Calculated properties

transition-state theory on rev-vdW-DF2//r2SCAN+rVV10 (no better than guessing on published processes) predicts that the initial uptake of isopropoxodimethylaluminium with no inhibitor on TiN(111), with a full layer of O in the places of the next N, and H on one O in three versus amorphous SiO2 with 4.1 OH per nm² (precursor at 10 Pa) (remark: this method missed its lab check on sticking probabilities; first steps on ideal surfaces, not a film's selectivity; one patch of a glass that a learned potential made; the reference surface relaxed to a lower form; the slab has a lower form; this approach missed its lab check on selectivity; uptake on SiO2 may be too high) has a log₁₀(r(oxidised TiN)/r(SiO₂)), T = 150 °C of 0.0, a log₁₀(r(oxidised TiN)/r(SiO₂)), T = 250 °C of 0.0 and a log₁₀(r(oxidised TiN)/r(SiO₂)), T = 350 °C of 0.0.